With r2SCAN+rVV10, we obtain for atomic H adsorbed on β-Si$_3$N$_4$(0001) carrying NH$_2$ (6.0 per nm²) and NH (6.0 per nm²) (coverage 0.67 per nm²) (remark: a self-trapped state could be lower) a shortest H-N bond length between adsorbate and surface of 1.03 Å.